Simulation summary

At the HSE06 level, amorphous indium gallium zinc oxide (In:Ga:Zn = 1:2:1 in atomic ratio) with interstitial hydrogen (Δμ = 0 relative to ½H₂, E_F = CBM, sample 1 with 171 atoms) (remark: a learned potential made the glass; not checked against measurements; includes a lasting rearrangement of the glass) shows a lowest formation energy over all sites for a hydroxyl next to two trapped electrons at charge -1 of 0.26 eV.